Calculated properties

formula  symmetry  system  method  result
LiC  Immm  +1% biaxial strain in the (010) plane  GW (G0W0@PBE)  calculated minimum direct energy gap 5.586 eV
CdI2-type PdTe$_{2}$  -  at 3 GPa  DFT-PBE  DOS near E$_{F}$ (about ±0.2 eV) 0.483 states/eV per atom; mean Fermi speed 6.770 10⁵ m/s